First-principles data

## tetragonal Ga2ZnMgBa in I-4m2, #119, aluminum atom occupying a gallium lattice site, 25% Al substitution
DFT-LDA results
density of states within about 0.4 eV of the Fermi level: 0.497 states/eV per atom

## rhombohedral GaCoMo4Se7S in R3m, #160
r2SCAN meta-GGA results
largest spin moment on one atom: 1.460 μB